DFT-LDA predicts that RbKMgSnTe4 (space group P4222) has an energy relative to the I222 ordering of 44.97 meV atom⁻¹.